Simulation summary

- LiCu2Ge (space group Fm-3m): r2SCAN reflectance (450 nm) 40 %, reflectance (550 nm) 12 %, reflectance (633 nm) 80 %, reflectance (650 nm) 84 %
- Ba2CaLa (space group P4mm): r2SCAN reflectance (450 nm) 52 %, reflectance (550 nm) 57 %, reflectance (633 nm) 56 %, reflectance (650 nm) 56 %
- Hf6C5 (space group C2/m): r2SCAN reflectance (450 nm) 43 %, reflectance (550 nm) 43 %, reflectance (633 nm) 43 %, reflectance (650 nm) 42 %
- CaAu2In2 (space group P21/m): r2SCAN reflectance (450 nm) 65 %, reflectance (550 nm) 66 %, reflectance (633 nm) 65 %, reflectance (650 nm) 65 %
- La2ScNiRh2Sn3 (space group Amm2): r2SCAN reflectance (450 nm) 52 %, reflectance (550 nm) 52 %, reflectance (633 nm) 54 %, reflectance (650 nm) 54 %
- ZrIr4Ga3 (space group P4/mmm): r2SCAN reflectance (450 nm) 48 %, reflectance (550 nm) 49 %, reflectance (633 nm) 49 %, reflectance (650 nm) 49 %
- Sr2ScIr4Sn3 (space group P-4m2): r2SCAN reflectance (450 nm) 46 %, reflectance (550 nm) 43 %, reflectance (633 nm) 49 %, reflectance (650 nm) 50 %
- Sc4PS4 (space group I4/m): r2SCAN reflectance (450 nm) 32 %, reflectance (550 nm) 29 %, reflectance (633 nm) 27 %, reflectance (650 nm) 26 %
- Ba2IrNSe (space group P4/mmm): r2SCAN+rVV10 reflectance (450 nm) 26 %, reflectance (550 nm) 40 %, reflectance (633 nm) 41 %, reflectance (650 nm) 42 %
- Ag2SeS (space group Cm): r2SCAN reflectance (450 nm) 52 %, reflectance (550 nm) 62 %, reflectance (633 nm) 61 %, reflectance (650 nm) 61 %
- TmCoSi2 (space group Cmcm): r2SCAN reflectance (450 nm) 39 %, reflectance (550 nm) 38 %, reflectance (633 nm) 45 %, reflectance (650 nm) 47 %
- NbVB4 (space group Immm): r2SCAN reflectance (450 nm) 44 %, reflectance (550 nm) 63 %, reflectance (633 nm) 71 %, reflectance (650 nm) 71 %